r2SCAN on HSE06 geometries run on corundum (Al2O3), P_Al defect, charge -3, spin 1/2, about C1 symmetry, nucleus: O with 3 Al at 1.77 to 1.83 Å, 2.38 Å from the atom with the most spin (remark: this charge is never the stable one; in a test radical the isotropic part was over 25% off the all-electron value) finished: isotropic ¹⁷O hyperfine coupling a = -80.9 MHz, axial ¹⁷O hyperfine coupling b (A∥ = a + 2b) = -13.2 MHz
PBEsol on HSE06 geometries run on monoclinic O2Zr, N_O defect, charge 0, spin 1/2, on the O site with 3 Zr at a mean 2.09 Å, about C1 symmetry, nucleus: O with 3 Zr at 2.04 to 2.17 Å, 2.79 Å from the atom with the most spin (remark: this charge is never the stable one) finished: isotropic ¹⁷O hyperfine coupling a = -9.68 MHz, axial ¹⁷O hyperfine coupling b (A∥ = a + 2b) = -7.48 MHz, net spin on the atom (in its Voronoi cell) = 0.047 electrons
DD-PBE0 on HSE06 geometries run on m-HfO2, La_Hf-H_i, charge +1, spin 1/2, about C1 symmetry, nucleus: O with 2 Hf at 2.05 to 2.10 Å, 1 O at 2.09 Å and 1 La at 2.34 Å, with the most spin finished: isotropic ¹⁷O hyperfine coupling a = -55.1 MHz, axial ¹⁷O hyperfine coupling b (A∥ = a + 2b) = -79.5 MHz, quadrupole coupling eQVzz/h of ¹⁷O = -7.94 MHz, net spin on the atom (in its Voronoi cell) = 0.479 electrons
DD-PBE0 on HSE06 geometries run on hexagonal La2O3 (space group P-3m1), N on O's site next to a vacancy of La, charge +1, spin 1/2, on the O site with 4 La at a mean 2.39 Å, about C1 symmetry, nucleus: O with 1 N at 1.37 Å and 3 La at 2.55 to 2.58 Å, 1.37 Å from the atom with the most spin finished: isotropic ¹⁷O hyperfine coupling a = -13.8 MHz, axial ¹⁷O hyperfine coupling b (A∥ = a + 2b) = -24.8 MHz, quadrupole coupling eQVzz/h of ¹⁷O = -11.3 MHz, net spin on the atom (in its Voronoi cell) = 0.135 electrons
r2SCAN on HSE06 geometries run on OZn, N_i defect, charge +1, spin 1, about Cs symmetry, nucleus: O with 4 Zn at 1.91 to 1.99 Å, 3.75 Å from the atom with the most spin, mean of 2 alike (remark: in a test radical the isotropic part was over 25% off the all-electron value) finished: isotropic ¹⁷O hyperfine coupling a = -2.45 MHz, axial ¹⁷O hyperfine coupling b (A∥ = a + 2b) = -0.79 MHz
PBEsol on HSE06 geometries run on rutile (O2Ti), Ga_Ti defect, charge 0, spin 1/2, about C1 symmetry, nucleus: O with 3 Ti at 1.93 to 2.02 Å, 2.75 Å from the atom with the most spin, mean of 2 alike finished: isotropic ¹⁷O hyperfine coupling a = -3.69 MHz, axial ¹⁷O hyperfine coupling b (A∥ = a + 2b) = -6.21 MHz, quadrupole coupling eQVzz/h of ¹⁷O = 0.93 MHz, net spin on the atom (in its Voronoi cell) = 0.039 electrons
PBEsol on HSE06 geometries run on α-quartz O2Si, C_O-Cu_i, charge +1, spin 1, about C1 symmetry, nucleus: O with 2 Si at 1.65 to 1.66 Å and 1 Cu at 2.11 Å, 3.56 Å from the atom with the most spin (remark: the ground state is unsure) finished: isotropic ¹⁷O hyperfine coupling a = -5.73 MHz, axial ¹⁷O hyperfine coupling b (A∥ = a + 2b) = -1.63 MHz, net spin on the atom (in its Voronoi cell) = 0.023 electrons
PBEsol on HSE06 geometries run on tetragonal O3SrTi, V_O-V_Ti, charge -1, spin 1/2, on the O site with 4 Sr and 2 Ti at a mean 2.49 Å, about C1 symmetry, nucleus: O with 2 Ti at 1.89 to 2.05 Å and 2 Sr at 2.73 Å, 5.04 Å from the atom with the most spin (remark: this charge is never the stable one; some of the distortion may be the host's own) finished: isotropic ¹⁷O hyperfine coupling a = -3.56 MHz, axial ¹⁷O hyperfine coupling b (A∥ = a + 2b) = -6.52 MHz, quadrupole coupling eQVzz/h of ¹⁷O = -0.85 MHz, net spin on the atom (in its Voronoi cell) = 0.042 electrons